Computed values

Within DFT (r2SCAN), InScN₂ in R3̄m ((0001)-plane biaxial strain: -1%) is found to have a calculated VBM–CBM gap of 2.21 eV.

Cd3HgTe4 in Cm was studied in PET-OMAD-S (machine-learned potential), where its volume per atom equals 34.3 Å³/atom.

theta-Al₂O₃ (-2% uniaxial strain parallel to [001]) was studied in DFT (PBE), where its electron band mass equals 0.37 mₑ.

PNbS₄ in I4̄ was studied in DFT (PBEsol), where its ρ_calc equals 2.864 g/cm³, its average nearest-neighbour interatomic distance equals 2.162 angstrom, its cell parameter a equals 5.555 angstrom, its unit-cell parameter c equals 9.475 angstrom and its average of the 4 shortest interatomic distances from the P site equals 2.131 angstrom.

Within DFT (PBEsol), Cu₂Mn₂GeSb in Pmm2 is found to have an E_f of 0.09 eV/atom.

Within DFT-LDA, InAuNI in R3m is found to have an E_f of 0.22 eV/atom.

Within DFT (PBE), MoWP₂Br₂ in P6̄m2 is found to have an electronic density of states near the Fermi level (within about 0.2 eV) of 0.987 states/eV per atom.

AlGaInP₃ in Imm2 was studied in SevenNet-0 (machine-learned potential), where its Hill-averaged shear modulus G_H equals 30.18 GPa, its polycrystalline Young's modulus (Hill) equals 79.49 GPa and its E − E(P3m1, form 1) equals -13.46 meV per atom.